According to r²SCAN, Co_Ni in δ-Al3Ni2 (1 in 18) has a ΔE_sub of 0.55 eV.

According to r²SCAN, Ag_Cu in HgBa2CuO4 (P4/mmm) (1 in 4) has a ΔE_sub of 1.31 eV.

According to HSEsol, the (100) surface of ZrRuPdGa (I-4m2) (8.4 Å film) has a DOS near EF (about ±0.2 eV) of 0.418 states/eV per atom.

At the WC level, Mg6Y2Zr (P6/mmm) shows an incompressibility of 47 GPa.

At the HSE12s level, the (11-20) surface of Hf2WTiC4 (R3m) (6.3 Å film) (remark: doubtful: it includes the strain energy of another functional's geometry) shows a surface energy per unit area of 3.47 J/m^2.

According to rVV10, neutral Mg_Zn in Mg7Zn (P-6m2) (48-atom cell) (remark: doubtful) has a DOS near EF (about ±0.4 eV) of 0.343 states/eV per atom.

According to GGA-PBEsol, Pt3B2 (10-10) (R-3c) (3.4 Å film) has an E_vac − EF of 5.13 eV.

According to GGA-PBEsol, Ta2VMn3 (P6_3/mmc) has an average volume per atom of 13.2 A^3/atom.

According to r2SCAN+rVV10, Pd_Hf in Hf2Ge (I4/mcm) (1 in 16) has a ΔE_sub of 1.63 eV.

At the TM level, Mo_Pt in Pt (1 in 27) shows a DOS near EF (about ±0.4 eV) of 1.352 states/eV per atom.

According to r²SCAN, Ag3Cu (11-20) (P-6m2) (5.6 Å film) has an E_vac − EF of 4.16 eV.

At the r2SCAN+SOC level, BaMg2Si2 (I4/mmm) shows a DOS near EF (about ±0.2 eV) of 0.169 states/eV per atom.

According to MS0, Nb3Se4 (P63/m) (remark: doubtful: it includes the strain energy of another functional's geometry) has an E_f of -0.90 eV/atom.

According to r²SCAN, SrCa2PdAl3Ge2 (Amm2) has an E_f of -0.65 eV/atom.

According to HSE, Cd_Hf (6-fold site) in Hf3Si2 (P4/mbm) (1 in 18) has a DOS near EF (about ±0.4 eV) of 0.421 states/eV per atom.

According to GGA-PBEsol, Rb2TeCl6 (I4/m) has an incompressibility of 11 GPa.